First-principles data

rev-vdW-DF2 predicts that Ru(Me-amd)2(CO)2 adsorbed on Ru(10-15) precovered with 5.9 NH per nm² (1.69 nm² cell, Me-amd: N,N'-dimethylacetamidinate) (remark: the layer rearranges into a higher form than its reference, and a lower one may exist; the search may have missed a lower arrangement of the layer) has a longest C-C bond length in the adsorbate of 1.52 Å, a length of the longest Ru-C bond within the adsorbed species of 1.95 Å and a length of the longest C-O bond within the adsorbed species of 1.25 Å. rev-vdW-DF2 gives HfCp2Cl adsorbed on Si-terminated HfSi(210) (axes b < c < a) a longest C-C bond length in the adsorbate of 1.44 Å and a Hf–Cl bond length in the adsorbate of 2.54 Å.